DFT results

| formula | symmetry | system | functional | Weiss constant from a fit to ordered spin states [K] | magnon bandwidth from energy mapping [meV] | spin-wave speed c from a spin model fitted to the energies of magnetic orderings [km s⁻¹] |
|---|---|---|---|---|---|---|
| rhombohedral Ga3MoO6 | R-3, No. 148 | transition: Néel | r2SCAN+U fit to orders | -1923 | 318 | 99.9 |